Relaxed structures from a DFT study of interstitial C at the perfect screw dislocation in Ge (Fd-3m)

They can include metastable forms and reference structures, such as a clean host or a free molecule. Learned potentials proposed many of the starting structures, and made any amorphous part.

The defect in the dipole's cell (CGe576), relaxed in r2SCAN:
577
Lattice="21.2816 -19.7002 2.0054 20.7081 19.7002 -2.014 0 0 16.0607" pbc="T T T"
Ge 30.171 10.239 -0.995
Ge 13.863 6.911 -0.658
Ge 13.866 9.373 -0.724
Ge 27.846 9.445 -0.749
Ge 25.52 6.194 -0.554
Ge 16.185 10.211 -0.582
Ge 23.174 10.283 -0.561
Ge 25.488 13.584 -0.601
Ge 18.552 6.137 -0.484
Ge 20.867 6.982 -0.473
Ge 20.856 9.442 -0.519
Ge 16.182 12.672 -0.549
Ge 23.166 12.745 -0.511
Ge 18.498 13.509 -0.471
Ge 18.587 3.679 -0.336
Ge 18.471 15.968 -0.334
Ge 20.778 16.822 -0.31
Ge 16.45 0.378 -0.025
Ge 23.331 0.436 -0.032
Ge 40.795 0.401 0.013
Ge 20.708 19.277 -0.05
Ge 14.192 -0.477 0.055
Ge 5.836 0.469 0.089
Ge 25.746 -3.66 0.406
Ge 14.116 -2.943 0.379
Ge 5.713 2.919 0.377
Ge 36.057 3.602 0.396
Ge 28.063 -2.818 0.531
Ge 33.735 2.718 0.523
Ge 8.045 3.672 0.632
Ge 11.836 -3.882 0.673
Ge 8.044 6.153 0.734
Ge 11.825 -6.304 0.752
Ge 30.46 -6.957 0.866
Ge 31.346 6.941 0.887
Ge 10.357 9.428 1.007
Ge 31.354 9.408 0.959
Ge 9.471 -6.997 1.09
Ge 10.358 6.958 1.091
Ge 32.757 -6.112 1.225
Ge 12.688 10.216 1.231
Ge 32.736 -3.606 1.328
Ge 29.026 6.161 1.253
Ge 26.677 10.28 1.293
Ge 7.064 -2.779 1.443
Ge 12.752 2.798 1.408
Ge 29.042 3.696 1.361
Ge 15.048 6.109 1.397
Ge 17.36 9.403 1.441
Ge 24.349 9.467 1.428
Ge 26.675 12.75 1.353
Ge 15.006 13.495 1.443
Ge 22.039 6.166 1.543
Ge 17.369 6.944 1.494
Ge 24.355 7.007 1.464
Ge 19.677 10.244 1.486
Ge 19.667 12.702 1.529
Ge 21.981 13.545 1.52
Ge 4.75 -3.646 1.567
Ge 35.091 -2.918 1.586
Ge 26.713 2.925 1.583
Ge 15.07 3.646 1.553
Ge 10.756 -0.571 1.679
Ge 19.763 2.856 1.708
Ge 22.07 3.707 1.684
Ge 21.948 16.002 1.664
Ge 34.917 -0.475 1.905
Ge 26.785 0.487 1.949
Ge 31.252 0.458 1.898
Ge 17.545 -0.456 2.043
Ge 24.494 -0.384 2.037
Ge 2.285 0.436 1.992
Ge 12.973 0.368 1.968
Ge 19.847 0.401 1.992
Ge 37.26 0.365 2.005
Ge 6.975 -0.343 2.118
Ge 20.035 -16.842 2.281
Ge 22.341 -15.986 2.302
Ge 22.256 -3.689 2.312
Ge 17.597 -2.914 2.283
Ge 22.319 -13.526 2.437
Ge 19.96 -6.999 2.444
Ge 15.288 -3.762 2.388
Ge 24.571 -2.833 2.361
Ge 37.245 2.815 2.358
Ge 4.542 3.741 2.39
Ge 17.647 -12.776 2.481
Ge 24.633 -12.683 2.514
Ge 17.644 -10.312 2.532
Ge 24.634 -10.22 2.546
Ge 19.965 -9.462 2.488
Ge 15.298 -6.221 2.527
Ge 22.279 -6.149 2.454
Ge 15.323 -13.628 2.571
Ge 26.954 -6.91 2.618
Ge 10.626 -2.898 2.618
Ge 12.979 -9.514 2.74
Ge 26.95 -9.372 2.686
Ge 12.986 -7.06 2.746
Ge 29.305 -3.628 2.672
Ge 32.484 3.501 2.676
Ge 29.288 -6.109 2.805
Ge 9.199 3.006 2.765
Ge 32.496 6.018 2.808
Ge 30.174 10.252 3.021
Ge 9.104 0.595 3.05
Ge 33.968 -7.022 3.221
Ge 8.299 -6.137 3.168
Ge 11.547 6.117 3.169
Ge 8.315 -3.66 3.287
Ge 11.551 3.645 3.316
Ge 27.848 6.987 3.283
Ge 13.86 9.406 3.288
Ge 27.848 9.455 3.272
Ge 31.557 -2.73 3.362
Ge 30.15 2.666 3.362
Ge 13.869 6.939 3.359
Ge 16.186 10.219 3.43
Ge 23.169 10.275 3.449
Ge 25.483 13.572 3.399
C 30.072 0.591 3.542
Ge 18.543 6.13 3.527
Ge 25.521 6.19 3.467
Ge 20.86 6.975 3.537
Ge 20.851 9.435 3.491
Ge 16.177 12.678 3.461
Ge 23.163 12.735 3.499
Ge 18.494 13.517 3.543
Ge 36.271 -3.746 3.586
Ge 3.544 -2.841 3.634
Ge 16.263 2.817 3.62
Ge 25.549 3.733 3.6
Ge 38.581 -2.909 3.694
Ge 23.242 2.89 3.713
Ge 18.575 3.67 3.672
Ge 18.468 15.976 3.68
Ge 20.775 16.826 3.707
Ge 38.519 -0.452 3.943
Ge 28.233 -0.201 3.905
Ge 3.379 -0.396 3.986
Ge 21.025 -0.424 4.022
Ge 16.312 0.37 3.993
Ge 23.316 0.437 3.994
Ge 33.798 0.363 4.045
Ge 40.824 0.402 3.996
Ge 20.696 19.28 3.986
Ge 13.992 -0.493 4.103
Ge 5.636 0.457 4.068
Ge 23.519 -16.809 4.28
Ge 18.851 -16.03 4.322
Ge 18.766 -3.737 4.307
Ge 21.074 -2.88 4.282
Ge 18.785 -6.198 4.443
Ge 25.801 -3.584 4.432
Ge 14.113 -2.943 4.392
Ge 5.711 2.921 4.393
Ge 36.06 3.638 4.433
Ge 18.83 -13.568 4.466
Ge 25.807 -13.501 4.523
Ge 21.149 -12.717 4.454
Ge 21.147 -10.252 4.497
Ge 23.469 -9.401 4.539
Ge 16.468 -7.047 4.521
Ge 23.474 -6.931 4.488
Ge 14.129 -12.844 4.63
Ge 16.463 -9.513 4.555
Ge 25.801 -6.069 4.583
Ge 11.78 -3.695 4.648
Ge 28.145 -2.7 4.553
Ge 31.505 -0.419 4.579
Ge 33.743 2.789 4.6
Ge 28.128 -12.682 4.696
Ge 14.144 -10.373 4.695
Ge 28.13 -10.222 4.709
Ge 7.99 3.86 4.686
Ge 11.78 -6.176 4.752
Ge 8 6.281 4.763
Ge 30.464 -6.967 4.882
Ge 31.349 6.924 4.883
Ge 30.457 -9.432 4.96
Ge 10.362 9.436 5.021
Ge 31.353 9.396 4.963
Ge 9.466 -6.979 5.113
Ge 10.354 6.973 5.097
Ge 32.808 -6.236 5.204
Ge 29.04 6.117 5.238
Ge 32.814 -3.799 5.271
Ge 12.689 10.225 5.265
Ge 26.66 10.3 5.298
Ge 7.073 -2.82 5.423
Ge 29.019 3.632 5.412
Ge 15.045 6.094 5.408
Ge 24.341 9.467 5.442
Ge 26.658 12.76 5.367
Ge 12.761 2.76 5.452
Ge 17.365 6.938 5.508
Ge 24.345 7.008 5.477
Ge 17.358 9.401 5.453
Ge 19.678 10.243 5.498
Ge 19.67 12.704 5.539
Ge 15.013 13.489 5.465
Ge 21.987 13.549 5.531
Ge 4.755 -3.666 5.567
Ge 35.108 -2.925 5.601
Ge 26.685 2.907 5.635
Ge 15.077 3.625 5.569
Ge 22.03 6.17 5.555
Ge 9.07 0.549 5.693
Ge 19.754 2.857 5.715
Ge 22.059 3.712 5.693
Ge 21.958 16.009 5.674
Ge 35.126 -0.467 5.917
Ge 26.871 0.461 5.89
Ge 17.544 -0.458 6.003
Ge 6.854 -0.391 5.982
Ge 24.539 -0.387 6.006
Ge 19.831 0.401 5.97
Ge 37.4 0.373 6.002
Ge 12.852 0.324 6.129
Ge 2.288 0.436 6.056
Ge 20.04 -16.845 6.287
Ge 22.347 -15.995 6.31
Ge 22.255 -3.687 6.324
Ge 17.589 -2.914 6.287
Ge 22.325 -13.534 6.449
Ge 15.284 -3.766 6.404
Ge 24.568 -2.832 6.375
Ge 37.271 2.817 6.365
Ge 4.539 3.74 6.402
Ge 17.65 -12.76 6.497
Ge 24.64 -12.689 6.527
Ge 17.647 -10.301 6.548
Ge 19.966 -9.455 6.504
Ge 19.962 -6.996 6.46
Ge 15.298 -6.226 6.532
Ge 22.279 -6.147 6.469
Ge 15.33 -13.605 6.602
Ge 24.634 -10.229 6.56
Ge 26.957 -6.942 6.63
Ge 9.2 2.874 6.632
Ge 12.973 -9.513 6.721
Ge 26.959 -9.411 6.693
Ge 12.977 -7.049 6.707
Ge 29.296 -3.655 6.686
Ge 32.5 3.633 6.725
Ge 29.28 -6.127 6.823
Ge 10.626 -3.025 6.78
Ge 32.517 6.107 6.84
Ge 30.171 10.241 7.027
Ge 10.724 -0.615 7.065
Ge 31.709 -0.61 7.138
Ge 8.277 -6.133 7.19
Ge 11.526 6.111 7.176
Ge 33.971 -7.014 7.272
Ge 8.275 -3.662 7.334
Ge 31.641 -3.029 7.254
Ge 11.511 3.636 7.299
Ge 27.833 7.007 7.25
Ge 13.866 9.371 7.296
Ge 27.838 9.464 7.254
Ge 30.196 2.86 7.425
Ge 13.863 6.91 7.367
Ge 16.186 10.207 7.445
Ge 25.485 13.589 7.421
Ge 18.549 6.139 7.542
Ge 25.515 6.193 7.476
Ge 20.852 9.444 7.508
Ge 23.171 10.285 7.464
Ge 16.184 12.667 7.477
Ge 23.164 12.747 7.517
Ge 36.281 -3.756 7.598
Ge 3.564 -2.842 7.638
Ge 16.277 2.828 7.644
Ge 25.519 3.739 7.63
Ge 20.863 6.984 7.553
Ge 18.499 13.508 7.558
Ge 38.585 -2.911 7.717
Ge 23.218 2.891 7.724
Ge 18.583 3.681 7.688
Ge 18.476 15.966 7.694
Ge 20.781 16.82 7.719
Ge 33.87 0.328 7.925
Ge 38.527 -0.457 7.986
Ge 3.517 -0.394 8.009
Ge 20.99 -0.421 8.012
Ge 27.841 -0.384 8.048
Ge 16.447 0.38 7.996
Ge 23.295 0.435 7.958
Ge 40.81 0.403 8.025
Ge 20.71 19.276 7.974
Ge 14.19 -0.477 8.079
Ge 5.836 0.469 8.118
Ge 23.513 -16.806 8.304
Ge 18.867 -16.025 8.332
Ge 18.759 -3.727 8.317
Ge 21.067 -2.875 8.291
Ge 25.752 -3.662 8.442
Ge 14.115 -2.942 8.405
Ge 30.037 0.562 8.422
Ge 5.712 2.919 8.406
Ge 36.073 3.624 8.436
Ge 18.835 -13.568 8.475
Ge 25.808 -13.501 8.546
Ge 21.15 -12.723 8.464
Ge 21.141 -10.264 8.509
Ge 16.466 -7.034 8.537
Ge 23.452 -6.961 8.501
Ge 18.782 -6.188 8.456
Ge 16.471 -9.494 8.572
Ge 23.459 -9.42 8.551
Ge 25.772 -6.124 8.594
Ge 28.07 -2.814 8.583
Ge 33.758 2.762 8.569
Ge 14.143 -12.782 8.651
Ge 14.143 -10.313 8.71
Ge 11.836 -3.882 8.699
Ge 8.045 3.669 8.662
Ge 28.121 -12.665 8.762
Ge 28.125 -10.211 8.755
Ge 11.825 -6.303 8.778
Ge 8.043 6.149 8.764
Ge 30.467 -6.972 8.9
Ge 31.346 6.972 8.915
Ge 30.462 -9.439 8.98
Ge 10.358 9.418 9.039
Ge 31.356 9.432 8.986
Ge 9.472 -6.996 9.115
Ge 10.358 6.951 9.121
Ge 32.792 -6.198 9.253
Ge 32.806 -3.737 9.347
Ge 28.976 3.864 9.344
Ge 28.992 6.281 9.253
Ge 12.697 10.184 9.267
Ge 26.671 10.292 9.308
Ge 12.753 2.798 9.438
Ge 15.046 6.114 9.429
Ge 26.672 12.758 9.374
Ge 7.063 -2.778 9.472
Ge 17.369 6.943 9.525
Ge 24.348 7.015 9.491
Ge 17.359 9.402 9.473
Ge 24.345 9.474 9.455
Ge 19.676 10.244 9.518
Ge 15.015 13.477 9.477
Ge 4.747 -3.643 9.594
Ge 35.122 -2.941 9.617
Ge 26.699 2.918 9.633
Ge 15.069 3.649 9.583
Ge 22.033 6.17 9.569
Ge 19.665 12.703 9.562
Ge 21.98 13.545 9.551
Ge 10.758 -0.57 9.709
Ge 19.751 2.858 9.734
Ge 22.053 3.711 9.712
Ge 21.946 16.002 9.697
Ge 35.042 -0.489 9.913
Ge 24.368 -0.398 10.037
Ge 2.286 0.434 10.021
Ge 12.976 0.369 9.998
Ge 19.834 0.403 10.008
Ge 37.341 0.373 10.015
Ge 26.625 0.454 9.963
Ge 17.536 -0.454 10.065
Ge 6.972 -0.343 10.149
Ge 20.04 -16.842 10.305
Ge 22.345 -15.987 10.33
Ge 22.236 -3.7 10.336
Ge 17.595 -2.912 10.31
Ge 15.288 -3.757 10.416
Ge 24.541 -2.844 10.379
Ge 37.264 2.821 10.386
Ge 4.542 3.738 10.421
Ge 22.318 -13.528 10.466
Ge 17.655 -12.767 10.51
Ge 24.633 -12.687 10.542
Ge 19.965 -9.462 10.516
Ge 19.954 -7.003 10.472
Ge 22.268 -6.158 10.481
Ge 15.334 -13.609 10.604
Ge 17.647 -10.306 10.561
Ge 24.632 -10.226 10.576
Ge 26.954 -6.923 10.649
Ge 15.301 -6.215 10.556
Ge 10.627 -2.897 10.647
Ge 26.949 -9.381 10.716
Ge 29.308 -3.654 10.712
Ge 32.547 3.65 10.698
Ge 12.984 -9.5 10.769
Ge 12.988 -7.049 10.774
Ge 29.291 -6.127 10.839
Ge 9.199 3.005 10.796
Ge 32.543 6.117 10.841
Ge 30.075 0.616 10.998
Ge 9.103 0.594 11.081
Ge 30.173 10.266 11.052
Ge 8.299 -6.135 11.194
Ge 11.547 6.115 11.202
Ge 33.987 -7.068 11.264
Ge 8.316 -3.659 11.315
Ge 31.637 -2.932 11.338
Ge 30.196 3.025 11.259
Ge 11.551 3.642 11.348
Ge 27.824 7.051 11.305
Ge 13.861 9.403 11.335
Ge 27.835 9.499 11.298
Ge 13.87 6.936 11.399
Ge 25.486 13.564 11.433
Ge 25.513 6.205 11.494
Ge 20.852 9.435 11.523
Ge 16.188 10.214 11.466
Ge 23.17 10.278 11.481
Ge 16.179 12.672 11.5
Ge 23.163 12.737 11.531
Ge 36.286 -3.766 11.621
Ge 25.523 3.747 11.625
Ge 18.544 6.131 11.559
Ge 20.86 6.975 11.57
Ge 18.493 13.516 11.58
Ge 38.591 -2.916 11.728
Ge 3.544 -2.844 11.667
Ge 16.262 2.82 11.653
Ge 23.221 2.896 11.74
Ge 18.574 3.67 11.706
Ge 18.466 15.976 11.721
Ge 20.773 16.825 11.744
Ge 27.958 -0.341 11.92
Ge 38.543 -0.459 11.977
Ge 3.374 -0.398 12.02
Ge 20.984 -0.423 12.05
Ge 16.319 0.372 12.028
Ge 23.255 0.441 12.015
Ge 34.015 0.374 12.017
Ge 40.84 0.398 12.028
Ge 20.689 19.278 12.03
Ge 13.997 -0.49 12.136
Ge 5.633 0.456 12.101
Ge 31.812 -0.603 12.175
Ge 23.519 -16.812 12.31
Ge 18.762 -3.733 12.336
Ge 21.066 -2.878 12.31
Ge 18.866 -16.028 12.35
Ge 14.117 -2.94 12.423
Ge 5.71 2.92 12.425
Ge 18.834 -13.568 12.495
Ge 21.149 -12.722 12.485
Ge 21.14 -10.261 12.527
Ge 23.452 -6.955 12.515
Ge 18.788 -6.191 12.473
Ge 25.743 -3.641 12.45
Ge 36.077 3.643 12.459
Ge 25.804 -13.505 12.553
Ge 16.479 -9.491 12.586
Ge 23.459 -9.418 12.568
Ge 16.475 -7.031 12.551
Ge 25.771 -6.109 12.609
Ge 28.061 -2.779 12.564
Ge 33.762 2.795 12.593
Ge 14.165 -12.787 12.66
Ge 28.125 -12.689 12.727
Ge 14.164 -10.332 12.726
Ge 28.126 -10.232 12.74
Ge 11.782 -3.69 12.678
Ge 7.99 3.858 12.719
Ge 11.783 -6.169 12.782
Ge 7.999 6.28 12.796
Ge 30.462 -6.988 12.916
Ge 31.353 6.954 12.918
Ge 30.454 -9.448 12.992
Ge 31.356 9.419 12.996
Ge 9.467 -6.968 13.144
Ge 10.353 6.971 13.131
Ge 10.361 9.434 13.056
Ge 32.817 -6.302 13.247
Ge 32.827 -3.885 13.318
Ge 29.005 3.757 13.326
Ge 29.018 6.205 13.257
Ge 12.685 10.227 13.316
Ge 26.664 10.294 13.348
Ge 15.047 6.092 13.446
Ge 26.66 12.755 13.408
Ge 7.074 -2.822 13.454
Ge 12.763 2.759 13.486
Ge 17.368 6.937 13.543
Ge 24.346 7.013 13.511
Ge 17.36 9.4 13.489
Ge 24.341 9.47 13.475
Ge 19.68 10.241 13.532
Ge 15.01 13.489 13.501
Ge 4.756 -3.672 13.6
Ge 35.105 -2.947 13.622
Ge 26.7 2.925 13.629
Ge 15.078 3.624 13.606
Ge 22.033 6.169 13.589
Ge 19.671 12.702 13.574
Ge 21.988 13.548 13.565
Ge 9.07 0.548 13.724
Ge 22.058 3.71 13.729
Ge 21.959 16.009 13.709
Ge 19.754 2.857 13.751
Ge 26.765 0.469 13.907
Ge 17.549 -0.456 14.046
Ge 35.169 -0.489 13.971
Ge 6.854 -0.392 14.013
Ge 24.467 -0.387 14.023
Ge 19.838 0.403 14.021
Ge 37.43 0.364 14.041
Ge 2.284 0.433 14.094
Ge 12.855 0.323 14.163
Ge 20.045 -16.848 14.319
Ge 22.351 -15.997 14.342
Ge 17.593 -2.911 14.321
Ge 15.287 -3.761 14.438
Ge 22.244 -3.69 14.353
Ge 24.553 -2.833 14.398
Ge 37.275 2.808 14.393
Ge 4.538 3.74 14.435
Ge 22.324 -13.537 14.481
Ge 17.658 -12.757 14.528
Ge 19.968 -9.455 14.536
Ge 19.959 -6.996 14.491
Ge 22.274 -6.15 14.498
Ge 15.341 -13.596 14.629
Ge 24.639 -12.693 14.559
Ge 17.65 -10.297 14.579
Ge 24.63 -10.234 14.591
Ge 15.303 -6.22 14.565
Ge 26.955 -9.418 14.723
Ge 12.98 -7.038 14.74
Ge 26.946 -6.953 14.656
Ge 29.263 -3.668 14.687
Ge 31.691 -0.625 14.701
Ge 9.2 2.873 14.664
Ge 32.524 3.639 14.725
Ge 12.979 -9.497 14.753
Ge 29.268 -6.136 14.846
Ge 10.628 -3.026 14.812
Ge 32.527 6.111 14.861
Ge 10.725 -0.616 15.097
Ge 8.278 -6.133 15.225
Ge 31.602 -2.998 15.213
Ge 11.526 6.111 15.209
Ge 33.964 -7.008 15.334
Ge 30.18 2.965 15.298
Ge 11.511 3.636 15.331
Ge 27.85 6.982 15.323
Ge 8.276 -3.662 15.366
Ge 36.265 -3.755 15.636
Ge 25.536 3.742 15.638
Ge 3.566 -2.846 15.671
Ge 16.281 2.824 15.68
Ge 38.571 -2.909 15.755
Ge 23.235 2.889 15.754
Ge 33.761 0.28 15.899
Ge 29.987 0.6 15.863
Ge 38.506 -0.456 16.05
Ge 3.518 -0.396 16.044
Ge 27.811 -0.401 16.002
Ge 21.016 -0.418 16.068
Ge 23.513 -16.808 16.338
Ge 21.076 -2.873 16.33
Ge 18.87 -16.028 16.363
Ge 18.766 -3.724 16.352
Ge 18.835 -13.57 16.508
Ge 21.15 -12.723 16.497
Ge 21.141 -10.264 16.541
Ge 23.45 -6.96 16.53
Ge 18.786 -6.185 16.49
Ge 25.808 -13.5 16.579
Ge 16.474 -9.491 16.603
Ge 23.458 -9.42 16.582
Ge 16.469 -7.031 16.57
Ge 25.769 -6.122 16.619
Ge 14.149 -12.777 16.677
Ge 14.147 -10.309 16.74
Ge 28.121 -12.661 16.795
Ge 28.124 -10.205 16.787
Ge 30.461 -9.428 17.011
